Calculated properties

Crystal & Symmetry & Theory & Result \\
\hline
palladium gold boride (Pd$_{4}$AuB) & C2/c & r²SCAN & V$_{zz}$(Au) 0.91 ×10²¹ V/m²; EFG asymmetry parameter η at the Au site 0.21; size of the Au NMR quadrupolar coupling C$_{Q}$ 12.1 MHz; Au NQR frequency ν$_{NQR}$ (highest line) 6.09 MHz \\
Ag$_{2}$SiS$_{3}$ & P2$_{1}$/c & r²SCAN+SOC & thermopower S (undoped, T = 900 K) -900 μV K⁻¹ \\